r²SCAN predicts that H in an interstitial position (H$_{\mathrm{i}}$) in sphalerite zinc monoselenide (charge +1) (remark: such values missed their lab check, which had only other elements) has an initial-state Zn 2p core-level shift ΔE$_{B}$ with respect to the perfect crystal for the atom at 4.3 Å from the defect centre of 0.35 eV.